Calculations on Na2TlFeO4 (space group P2/m, no. 10) with PBEsol+DMFT yield a largest local d moment surviving at long times in the paramagnet of 4.747 μB and a maximum instantaneous local moment of a d shell of 4.769 μB.
With r2SCAN, we obtain for Si substituting for Co in Ta2Co (space group I4/mcm) (1 in 8) a substitution energy of -1.24 eV.
Calculations on Zn3SSe2 (space group I-4m2, no. 119) with Stillinger-Weber (force field) yield a mean atomic volume of 21.9 Å^3/atom.
Calculations on a thin film exposing the (110) face of Ru4RhAl5 (approximately 9 Å thick, {310} in cubic notation, with gallium replacing the outermost aluminum) with rev-vdW-DF2 yield a work function φ of 4.54 eV.
Calculations on the (100) surface plane of BaMgAu2Ga (space group I-4m2, no. 119) (thickness t = 6.6 Å) with vdW-DF-C09 yield a work function φ of 2.82 eV.
Calculations on the (001) surface of BaSrGe3 (space group Cmcm) (6.3 Å film) with r2SCAN yield a ⟨d_NN⟩ of 2.874 Å, a film thickness measured between the outermost atomic centers of 4.846 Å and a minimum interatomic distance of 2.454 Å.
Calculations on In replacing Ge (site 2 of 2) in SnGe3O8 (space group C2, no. 5) (on 1 of 6 sublattice sites) with PBEsol yield a substitution energy of 3.52 eV.
Calculations on KLi2LaI6 (space group R3, no. 146) with BLYP+D3(BJ) yield a heat of formation of -1.95 eV/atom.